DFT results

Zr5ZnSn3 in P63/mcm / DFT (r2SCAN) / unit-cell parameter a 8.670 angstrom / c-axis lattice parameter 5.896 angstrom
cubic AlAu2Zr3 in #227, Cu_Au, site fraction 1/8 / PET-OMat-S (machine-learned potential) / ΔE_sub 0.55 eV
Ti2VGe2 in P4/mbm / DFT (r2SCAN) / computed band gap Eg 0.00 eV
NbIr2Cu, (100) film, about 8 Å thick ({110} on the underlying tetragonal axes), with Ag for the outermost Cu / WC / average DOS within approximately ±0.2 eV of the Fermi level 0.832 states/eV per atom